{"formula": "2 H at a regular Si–Si bond near the interface of SiO2 on Si0.75Ge0.25(001) held at the Si lattice constant by strain", "case": "located in Si0.75Ge0.25, interface 1 at a distance of 1.5 Å", "xc": "TASK", "remark": "one site in one model; shallow levels aren't counted; includes a wider rearrangement of the stack; its depth differs with its charge", "stable charge across the gap of Si0.75Ge0.25 [e]": 0.00}